Simulation summary

gamma-Co2SiO4 was studied in AM05+U, where its magnetization M equals 0.86 Bohr magnetons per atom. Nb2WReS8 (P3m1) was studied in DFT-LDA, where its magnetization M equals 0.00 Bohr magnetons per atom.